Compound  Space group  System  Method  Remark  Result
Si2N2O  Cmc21  O on N's site, charge +1, atom: O with 3 Si at 1.77 to 1.80 Å, part of the defect  HSE06 ΔSCF on r2SCAN geometries  such values missed their lab check  O 1s core-level shift relative to the perfect crystal 3.04 eV
a-InGaZnO4 at a low density of 5.24 g/cm³  -  O atom (of a hydroxyl; neighbours In at 2.20 Å (which has 6 O), In at 2.22 Å (6 O), In at 2.22 Å (6 O); H at 0.982 Å; 0.98 Å from the defect) at interstitial H (charge +1; as a hydroxyl; nearest metals Zn at 2.4 Å, Zn at 2.4 Å, In at 2.7 Å, In at 2.7 Å and In at 2.7 Å)  HSE06 ΔSCF on r2SCAN geometries  a learned potential made the glass; without the cell's charged background, about 0.2 eV higher per unit of positive charge  O 1s BE shift vs. mean O BE of the defect-free film 1.38 eV
HfO2/SiO2 doped with Al on (001)-oriented Si  -  O atom (bonded to 1 Si at 1.59 Å and 1 Hf at 1.95 Å with an angle of 122°; 1.0 Å into the amorphous HfO2 from the SiO2/HfO2 interface nearest the channel's lower face) in a stack  HSE06 ΔSCF  atoms' shifts narrowly missed their lab check; one small model of the interface; includes this model's interface dipole  O 1s core-level shift (CLS) from the average BE inside the amorphous SiO2 covering the channel's upper face -0.58 eV
SiO2 on the polar faces of 4H-SiC (model 2)  -  O atom (bonded to 2 Si at 1.61 Å with an angle of 138°; 5.4 Å into the amorphous SiO2 from the interface at the C face (000-1) of 4H-SiC) in a stack  HSE06 ΔSCF  atoms' shifts narrowly missed their lab check; one small model of the interface  ΔBE(O 1s) vs. the amorphous SiO2 interior mean -0.15 eV
(101) face of alpha-cristobalite SiO2 carrying 4.9 hydroxyls per square nanometre as single silanols  -  O atom (in Cl3HHfLaO2; bonded to H and La; accepting an H bond from O) of the adsorbed product of the step La-O-H* + HfCl4 → La-O-HfCl3* + HCl (earlier: LaCp3 binds at O-H and loses Cp as CpH, then H2O replaces the grafted group's Cp with OH, releasing CpH (twice)), 0.61 nm⁻² coverage  r2SCAN ΔSCF on r2SCAN+rVV10 geometries  not checked against measurements; the product may have lower forms  O 1s binding energy shift relative to O bonded to 2 H in gas-phase H2O -3.52 eV; O 1s CLS in the initial-state approximation, relative to O bonded to 2 H in an isolated H2O molecule -0.89 eV; final-state contribution to the O 1s core-level shift relative to O bonded to 2 H in gas-phase H2O -2.63 eV
SiO2 on (001) silicon (model 4)  -  O atom (bonded to 2 Si at 1.57 to 1.74 Å with an angle of 154°; 3.5 Å from the defect's centre; 4.7 Å into the amorphous SiO2 from the interface) at an O dangling bond (backed by one Si) (charge -1; 3.1 Å into the amorphous SiO2 from the interface) in a stack  r2SCAN ΔSCF on HSE06 geometries  atoms' shifts narrowly missed their lab check; one small model of the interface  O 1s core-level shift (CLS) referenced to the same atom in the defect-free cell -2.29 eV
amorphous HfO2 with 6.7 OH per nm²  -  O atom (in CH3O3S; bonded to S, and to Hf of the surface; one of 2 alike) of reacted MeSO3H (split into CH3O3S (on Hf) and H (on O)), coverage 0.84 per nm²  r2SCAN ΔSCF on r2SCAN+rVV10 geometries  not checked against measurements; one small patch, and a learned potential made the glass; other products may be lower  O 1s binding energy minus that of O bonded to S in gaseous CH3SO3H -2.21 eV; initial-state part of the O 1s shift (relative to O bonded to S in gaseous MeSO3H) -0.47 eV; final-state (screening) part of the O 1s shift (relative to O bonded to S in gaseous MeSO3H) -1.74 eV
amorphous 4:2:3 indium-gallium-zinc oxide  -  O atom (of a hydroxyl; neighbours Zn at 1.94 Å (which has 4 O), In at 2.15 Å (5 O); H at 0.971 Å; 0.97 Å from the defect) at an O vacancy holding two H (charge +2; as one H on metal and a hydroxyl; the missing O was bonded to 1 In, 1 Ga and 2 Zn; nearest metals Ga at 1.8 Å, Zn at 2.1 Å, In at 2.5 Å, Zn at 2.9 Å and Zn at 3.5 Å)  r2SCAN ΔSCF  a learned potential made the glass; without the cell's charged background, about 0.2 eV higher per unit of positive charge  O 1s BE shift vs. mean O BE of the defect-free film 2.10 eV
bare Si(100), with buckled dimers (p(2×2))  -  O atom (bonded to 2 H, and to Si of the surface) of intact adsorbed H2O, coverage 0.85 per nm²  PBEsol ΔSCF on r2SCAN+rVV10 geometries  not checked against measurements  O 1s binding energy shift relative to O bonded to 2 H in gas-phase H2O -0.11 eV
amorphous 4:1:1 indium-gallium-zinc oxide  -  O atom (neighbours In at 2.10 Å (which has 5 O), In at 2.19 Å (6 O), In at 2.27 Å (6 O), In at 2.33 Å (6 O)), defect-free, melt-quenched sample 2  LAK ΔSCF on r2SCAN geometries  not checked against measurements; a learned potential made the glass  O 1s BE shift vs. mean O BE of the defect-free film -0.10 eV
beta-Ga2O3  C2/m  Al on Ga's site next to interstitial O, charge 0, on the Ga site with 6 O at 1.94 to 2.07 Å and the O site with 3 Ga at 1.84 to 1.94 Å, atom: O with 1 O at 1.46 Å, 1 Al at 1.84 Å and 1 Ga at 1.87 Å, bonded to the defect's own O  r2SCAN ΔSCF  such values missed their lab check  O 1s binding energy shift with respect to the corresponding site in the pristine bulk 1.85 eV; O 1s core-level binding energy shift relative to the average over O sites in the perfect crystal 1.63 eV; initial-state contribution to the O 1s core-level shift relative to the same site in the perfect crystal 1.58 eV; screening contribution to the O 1s binding-energy shift with respect to the corresponding site in the pristine crystal 0.27 eV
amorphous SiO2 on amorphous InGaZnO4  -  O atom (bonded to 1 H at 0.99 Å, 1 Ga at 1.89 Å, 1 In at 2.15 Å and 1 Zn at 2.27 Å; bonded to the added H; 1.4 Å into the amorphous InGaZnO4 from the interface) at an O vacancy with added 2 H (charge +2; 1.0 Å into the amorphous SiO2 from the interface) in a stack  PBEsol ΔSCF on HSE06 geometries  atoms' shifts narrowly missed their lab check; one small model of the interface; includes a wider rearrangement of the stack  oxygen 1s binding energy minus its average over the interior of the amorphous InGaZnO4 lacking the defect 1.63 eV; O 1s core-level shift in the initial-state approximation, relative to the average for atoms inside the amorphous InGaZnO4 in the absence of the defect 0.77 eV; final-state contribution to the O 1s core-level shift relative to the mean line inside defect-free amorphous InGaZnO4 0.86 eV